Calculated properties

am-InGaZnO4, O atom (bonded to 2 Ga and 1 Zn; 3.91 Å from the defect) at an O vacancy (charge 0; the missing O was bonded to 2 In and 1 Ga; nearest metals In at 1.4 Å, Ga at 1.7 Å, In at 2.2 Å, Ga at 3.7 Å and Ga at 3.7 Å)
functional: LAK on r2SCAN geometries
remark: such values missed their lab check; a learned potential made the glass
¹⁷O quadrupolar coupling constant C_Q: 4.72 MHz

a-In–Ga–Zn–O with cation ratio In:Ga:Zn = 2:1:1, O atom (bonded to 2 Ga and 2 Zn; 2.82 Å from the defect) at an O vacancy holding one H (charge -1; as H on metal; the missing O was bonded to 1 Ga and 2 Zn; nearest metals Zn at 1.6 Å, Ga at 1.6 Å, Zn at 2.2 Å, Zn at 2.6 Å and In at 3.3 Å)
functional: LAK on r2SCAN geometries
remark: such values missed their lab check; a learned potential made the glass; the structure isn't a minimum in HSE06; it may ionize in a larger cell; metals trap two of the electrons, and in HSE06 such forms are almost never as stable as charge +1
¹⁷O quadrupolar coupling constant C_Q: 1.86 MHz